Simulation summary

[r2SCAN+D3(BJ)] β-vanadium(V) oxide [P21/m], ε_biax = -1% in the (001) plane: longest distance from V to its first shell of neighbours = 1.850 Å, strain normal to the (001) plane = 1.213 %
[HSE06+D3] ScSeCl [Pmmn], at the lattice parameters of ScSCl: bulk modulus = 37 GPa
[PBEsol] Hf4Pt2In5 [P2/m]: density of states within about 0.4 eV of the Fermi level = 0.499 states/eV per atom
[LDA] TiTaSTe3 [P3m1]: volume = 23.4 Å³ per atom